Calculated properties

r²SCAN gives In<sub>3</sub>Pt<sub>2</sub> (P-3m1, trigonal) an energy of formation of -0.6 eV per atom.
PW91 predicts that Al<sub>3</sub>CuPt (P3m1, trigonal) has an energy of formation of -0.6 eV per atom.
PBEsol gives defect chalcopyrite Al<sub>2</sub>HgTe<sub>4</sub> an energy of formation of -0.3 eV per atom.
PBEsol gives ordered Mg<sub>0.25</sub>Zn<sub>0.75</sub>Se (I-42m, tetragonal) an energy of formation of -0.8 eV per atom.